## Si(111), with one H on each top Si atom, C atom (in C5H9O2; bonded to H, O and 2 C) of reacted acetylacetone (enol) (turned into C5H9O2 (with H from the slab, on Si)), coverage 0.87 per nm²
r2SCAN+rVV10 results
remark: other products may be lower
length of the C–H bond: 1.10 angstrom
length of the C–O bond: 1.46 angstrom
length of the shortest carbon–carbon bond: 1.50 angstrom
longest C–C bond length: 1.52 angstrom
Δz above the uppermost heavy atom of the adsorbate-free surface: 2.5 angstrom

## ordered Hf₀.₅Zr₀.₅O₂ [#2], arsenic on the zirconium site (As_Zr), an ordered alloy
DD-RSH-CAM results
remark: this method missed its lab check
max. stable charge state q: 1 e
minimum stable charge state: -1 e

## amorphous SiO₂ with 4.1 Si-CH₃ groups/nm², C atom (in C11H20O2; bonded to 2 C and O) of reacted 2,2,6,6-tetramethyl-3,5-heptanedione (enol) (turned into C12H23O2 (with CH3 from the slab, on Si)), coverage 0.34 per nm²
r2SCAN ΔSCF on r2SCAN+rVV10 geometries results
remark: not checked against measurements; one small patch, and a learned potential made the glass; other products may be lower
core-level C 1s binding-energy shift (relative to C bonded to O and 2 C in gaseous Hthd, 1.32, 1.37 and 1.51 Å from its heavy neighbours): -1.65 eV
initial-state part of the C 1s shift (relative to C bonded to O and 2 C in gaseous Hthd, 1.32, 1.37 and 1.51 Å from its heavy neighbours): -1.00 eV
final-state (screening) part of the C 1s shift (relative to C bonded to O and 2 C in gaseous Hthd, 1.32, 1.37 and 1.51 Å from its heavy neighbours): -0.65 eV

## CH₃CH(CH₂)CH₃ ligand detachment from Ir(CH₃CH(CH₂)CH₃)F₅* to give IrF₅* and CH₃CH(CH₂)CH₃* on the Al/Ir termination of IrAl(110)
RPBE//rev-vdW-DF2 results
remark: a bond is so stretched that an adsorbate may be little more than its pieces; the barrier may be far too high, as the path may not begin at the reactant's lowest pose; only an estimate, as no saddle converged
intrinsic activation energy of the surface step, from the adsorbed reactant: 0.78 eV